| crystal | symmetry | theory | remark | result |
|---|---|---|---|---|
| rock-salt scandium phosphide | - | PBEsol | - | density of states within about 0.2 eV of the Fermi energy 0.132 states/eV per atom; G_Hill 66.18 GPa; isotropic Young's modulus in the Voigt–Reuss–Hill (VRH) scheme 163.9 GPa; second-order elastic constant C11 241.3 GPa; second-order elastic constant C12 35.80 GPa; second-order elastic constant C44 48.93 GPa |
| NiPtCu2 | I4/mmm | PBEsol | doubtful | density of states within about 0.2 eV of the Fermi energy 1.056 states/eV per atom |
| ZnIn2 | Fm-3m | PBE+SOC | - | density of states within about 0.2 eV of the Fermi energy 0.375 states/eV per atom |
| A15 Mo3Ge | Pm-3n | r2SCAN | - | density of states within about 0.2 eV of the Fermi energy 0.496 states/eV per atom |
| ZrNi2Si2 | I4/mmm | WC | - | density of states within about 0.2 eV of the Fermi energy 0.586 states/eV per atom |
| hcp thallium | - | LDA | - | density of states within about 0.2 eV of the Fermi energy 0.425 states/eV per atom; Fermi-surface average of v_F 11.26 10⁵ m/s |
| D022 vanadium trialuminide | I4/mmm | PBE | doubtful | density of states within about 0.2 eV of the Fermi energy 0.206 states/eV per atom |
| CaPt5 | P6/mmm | PBEsol | - | density of states within about 0.2 eV of the Fermi energy 0.601 states/eV per atom; G_Hill 84.48 GPa; isotropic Young's modulus in the Voigt–Reuss–Hill (VRH) scheme 221.2 GPa; second-order elastic constant C11 284.8 GPa; second-order elastic constant C12 131.7 GPa; second-order elastic constant C13 130.4 GPa |